RuNi3 in Pmmn, No. 59, (100) face, 6.2 Å film by GGA-PBEsol => mean distance to the nearest neighbour 2.456 Å, distance between the film's outermost nuclei 4.050 Å, shortest distance between two atoms 2.434 Å
Y2CO in R-3m, (10-10) surface, 6.0 Å film by GGA-PBEsol => mean distance to the nearest neighbour 2.219 Å, distance between the film's outermost nuclei 4.729 Å, shortest distance between two atoms 2.143 Å
Al6C3SeS2, (10-10)-cut slab, about 10 Å thick ({11-20} on the underlying hexagonal axes), with Ga for the outermost Al by GGA-PBEsol => mean distance to the nearest neighbour 2.020 Å, height between the outermost atoms 9.205 Å, distance from a replaced site to the nearest atom of the rest of the film 1.830 Å
ordered In0.5Ga0.5Se0.5Te0.5 in R3m, No. 160, two-dimensional (2D) nanosheet, 2 layers by PBE+D3(BJ) => mean distance to the nearest neighbour 2.635 Å, height between the outermost atoms 13.54 Å, mean spacing of the layers 8.305 Å
CuSbS2 in Pnma, No. 62, (100) face, 6.0 Å film by GGA-PBEsol => mean distance to the nearest neighbour 2.347 Å, distance between the film's outermost nuclei 4.402 Å, shortest distance between two atoms 2.185 Å
cubic Ag2O in Pn-3m, No. 224, (111) face, 8.2 Å film by GGA-PBEsol => mean distance to the nearest neighbour 2.045 Å, distance between the film's outermost nuclei 6.724 Å, shortest distance between two atoms 2.017 Å
TiCu2 in Cmcm, (001) surface, 4.4 Å film by r²SCAN => mean distance to the nearest neighbour 2.510 Å, distance between the film's outermost nuclei 2.246 Å, shortest distance between two atoms 2.492 Å
TiSi in Cmmm, No. 65, (010) face, 6.3 Å film by GGA-PBE => mean distance to the nearest neighbour 2.634 Å, distance between the film's outermost nuclei 4.177 Å, shortest distance between two atoms 2.633 Å
Ag2Cu2Al in R3m, No. 160, (11-20) face, 4.2 Å film by GGA-PBEsol => mean distance to the nearest neighbour 2.522 Å, distance between the film's outermost nuclei 2.921 Å, shortest distance between two atoms 2.317 Å
Sn5GeS3Se3, two-dimensional (2D) nanosheet by GGA-PBEsol => mean distance to the nearest neighbour 2.589 Å, height between the outermost atoms 2.828 Å, lattice constant a 5.842 Å, lattice constant b 9.172 Å, mean distance from Sn to its 3 nearest neighbours 2.746 Å, mean distance from Ge to its 3 nearest neighbours 2.587 Å
ordered Sn0.5Si0.5O2 in I4_1/amd, No. 141, (110) face, 4.6 Å film by GGA-PBE => mean distance to the nearest neighbour 1.755 Å, distance between the film's outermost nuclei 4.342 Å, shortest distance between two atoms 1.694 Å
η-AuSn4 in Ccce, No. 68, (001) face, 6.5 Å film by GGA-PBEsol => mean distance to the nearest neighbour 2.693 Å, distance between the film's outermost nuclei 4.792 Å, shortest distance between two atoms 2.675 Å
HfMoFe2Sb2 in R3m, No. 160, (11-20) face, 6.3 Å film by GGA-PBEsol (remark: doubtful) => mean distance to the nearest neighbour 2.456 Å, distance between the film's outermost nuclei 4.524 Å, shortest distance between two atoms 2.324 Å
monoclinic HfO2, (010) face, 7.7 Å film by GGA-PBEsol => mean distance to the nearest neighbour 1.997 Å, distance between the film's outermost nuclei 6.711 Å, shortest distance between two atoms 1.900 Å
ordered Bi3SbSe0.5S5.5, two-dimensional (2D) nanosheet by GGA-PBEsol => mean distance to the nearest neighbour 2.710 Å, height between the outermost atoms 6.706 Å, lattice constant a 7.922 Å, lattice constant b 13.77 Å, mean distance from Se to its 3 nearest neighbours 2.961 Å, mean distance from S to its 3 nearest neighbours 2.761 Å
α-CdSO4 in Pmn2_1, No. 31, (100) face, 6.5 Å film by GGA-PBEsol => mean distance to the nearest neighbour 1.606 Å, distance between the film's outermost nuclei 5.617 Å, shortest distance between two atoms 1.471 Å
Ti2CN in P4/mmm, No. 123, (110) face, 8.5 Å film by GGA-PBEsol => mean distance to the nearest neighbour 2.058 Å, distance between the film's outermost nuclei 6.493 Å, shortest distance between two atoms 1.973 Å
Mg2SiSe6S in R3, sheet, 1 layer by PBE+D3(BJ) => mean distance to the nearest neighbour 2.334 Å, height between the outermost atoms 3.470 Å, lattice constant a 6.383 Å
HfCo, (110) film, about 9 Å thick by GGA-PBEsol (remark: doubtful) => mean distance to the nearest neighbour 2.581 Å, height between the outermost atoms 6.676 Å
orthorhombic NiGe in Pnma, (001) surface, 8.8 Å film by GGA-PBE => mean distance to the nearest neighbour 2.363 Å, distance between the film's outermost nuclei 7.668 Å, shortest distance between two atoms 2.351 Å
ZrMoN2 in P-6m2, No. 187, (11-20) face, 8.9 Å film by GGA-PBEsol => mean distance to the nearest neighbour 2.099 Å, distance between the film's outermost nuclei 7.583 Å, shortest distance between two atoms 2.020 Å
CeO2 in I41/amd, (100) surface, 4.2 Å film by DFT-LDA => mean distance to the nearest neighbour 2.116 Å, distance between the film's outermost nuclei 2.167 Å, shortest distance between two atoms 2.066 Å
dhcp Co in P6_3/mmc, No. 194, (0001) face, 10.1 Å film by GGA-PBE => mean distance to the nearest neighbour 2.437 Å, distance between the film's outermost nuclei 7.980 Å, shortest distance between two atoms 2.424 Å
BiSc3Se2TeS3, two-dimensional (2D) nanosheet by GGA-PBE => mean distance to the nearest neighbour 2.633 Å, height between the outermost atoms 6.487 Å, lattice constant a 3.921 Å, lattice constant b 6.830 Å, mean distance from Te to its 3 nearest neighbours 2.902 Å, mean distance from S to its 3 nearest neighbours 2.556 Å
hcp Ni, (10-10) face, 12.7 Å film by GGA-PBEsol => mean distance to the nearest neighbour 2.414 Å, distance between the film's outermost nuclei 11.07 Å, shortest distance between two atoms 2.375 Å
Janus SnSSe in P3m1, sheet, 3 layers by PBE+D3(BJ) => mean distance to the nearest neighbour 2.642 Å, height between the outermost atoms 14.95 Å, mean spacing of the layers 5.935 Å
GaNbSi2 in P2_1, No. 4, (001) face, 10.0 Å film by GGA-PBEsol => mean distance to the nearest neighbour 2.510 Å, distance between the film's outermost nuclei 9.239 Å, shortest distance between two atoms 2.445 Å
ordered Sn0.5Ge0.5S in Pmc2_1, No. 26, two-dimensional (2D) nanosheet, 5 layers by rVV10 => mean distance to the nearest neighbour 2.540 Å, height between the outermost atoms 25.01 Å, mean spacing of the layers 5.557 Å
GeBiSbTe4 in P2/m, No. 10, two-dimensional (2D) nanosheet, 2 layers by rev-vdW-DF2 => mean distance to the nearest neighbour 3.006 Å, height between the outermost atoms 24.78 Å, mean spacing of the layers 13.78 Å
InAl2Sb3 in P3m1, No. 156, (11-20) face, 6.7 Å film by GGA-PBE => mean distance to the nearest neighbour 2.711 Å, distance between the film's outermost nuclei 5.286 Å, shortest distance between two atoms 2.669 Å
Fe in Fm-3m, No. 225, (110) face, 6.0 Å film by GGA-PBEsol (remark: doubtful) => mean distance to the nearest neighbour 2.296 Å, distance between the film's outermost nuclei 4.558 Å, shortest distance between two atoms 2.279 Å
TaMo in Cmmm, (100) surface, 8.0 Å film by GGA-PBEsol => mean distance to the nearest neighbour 2.651 Å, distance between the film's outermost nuclei 6.236 Å, shortest distance between two atoms 2.593 Å